Computed values

Zn8S5Te3 (P3m1) | PBEsol (remark: doubtful) | lattice thermal conductivity parallel to c (300 K): 5.117 W m-1 K-1
C40 CrSi2 (P6222), -3.6% uniaxial strain along [0001], other dimensions held | PBE0-1/3 | calculated band gap: 2.70 eV; vs experiment: unstrained CrSi2 (P6222): band gap 0.3 eV (approximate)
CaAlGaPo4 (I222) | HISS | vt (polycrystal): 1.310 km/s | elastic Debye temperature θD: 134.5 K
W2Ru5Cu (Amm2) | SCAN | DOS near EF (about ±0.2 eV): 0.745 states/eV per atom
Mg3PtAl3Si2 (P-62m) | PBEsol | bulk modulus K: 92 GPa
ScYPt2 (P4/mmm) | PET-MAD-S 1.6 (machine-learned potential) | elastic constant C44: 39.22 GPa | Voigt-Reuss-Hill Poisson ratio ν_VRH: 0.351 | aggregate compressional wave velocity VP: 3.695 km/s | vt (polycrystal): 1.771 km/s | elastic Debye temperature θD: 220.8 K
InGa3Al3Sb7 (R3m) | r2SCAN | volume: 30.0 A^3/atom
Ca6SnPbNF (F-43m) | B3LYP | calculated minimum vertical band gap: 1.071 eV
SnGe4 (R3m), at 3 GPa | CHGNet 0.3.0 (machine-learned potential) (remark: doubtful: it relaxed to a cell whose proportions differ from the given one's by over 8%; without LO-TO splitting) | highest-frequency Γ mode without LO–TO splitting: 213 cm-1
Ca3Sn (Pm-3m) | r2SCAN | DOS near EF (about ±0.2 eV): 0.325 states/eV per atom
Mn2FePb (P4/mmm) | LDA | DOS near EF (about ±0.2 eV): 1.157 states/eV per atom | avg. Fermi velocity vF: 1.720 10⁵ m/s | spin polarization near the Fermi level: -7.62 % | largest local spin magnetic moment μ_spin: 2.424 μB
Mg3PtZn2 (P4/mmm) | HISS (remark: doubtful: the cell may not be fully relaxed) | DOS near EF (about ±0.2 eV): 0.202 states/eV per atom
HfZrS4 (P2/m), uniaxial strain ∥ [010]: -3%, transverse dimensions constant | rVV10 (remark: without LO-TO splitting) | highest-frequency Γ mode without LO–TO splitting: 337 cm-1
Ta2GeSi3 (Cm) | PBEsol | aggregate compressional wave velocity VP: 6.255 km/s | vt (polycrystal): 3.886 km/s | elastic Debye temperature θD: 519.8 K
YScIn2N4 (P4mm), +2% biaxial strain in (001), no Poisson relaxation | MS2 | calculated minimum vertical band gap: 1.025 eV
CoRh2Au (I-4m2) | PBEsol (remark: without LO-TO splitting) | highest-frequency Γ mode without LO–TO splitting: 223 cm-1
ScTiRh (P4/nmm), at the lattice parameters of ScTiCu | PBEsol | DOS near EF (about ±0.2 eV): 1.101 states/eV per atom | Drude ħω_p (rms average over x, y and z): 2.810 eV | bare in-plane plasma frequency ωp,ab: 2.744 eV | (ρλ)_avg over directions: 12.55 10⁻¹⁶ Ω m² | bulk resistivity × MFP, basal plane: 13.59 10⁻¹⁶ Ω m²
In5GaP5As (P3m1) | r2SCAN | formation energy: -0.37 eV/atom
ZnGa2SeSTe2 (P1), -1% equibiaxial strain in (100) | r2SCAN | static dielectric constant: 10.7
Ni4Au (C2/m) | EAM (force field) (remark: without LO-TO splitting) | highest-frequency Γ mode without LO–TO splitting: 288 cm-1
AuCa (Cmcm) | r2SCAN (remark: doubtful) | avg. Fermi velocity vF: 5.364 10⁵ m/s
Sr2Ga2Al2TeS7 (Cm) | PBEsol | volume: 23.9 A^3/atom
Sc2NbVO7 (Cm) | PBEsol+SOC | calculated band gap: 0.47 eV
CaMg2NP (P4/mmm) | PBEsol (remark: doubtful: the gap is so narrow that the bands may be inverted) | average electron effective mass: 0.05 m_0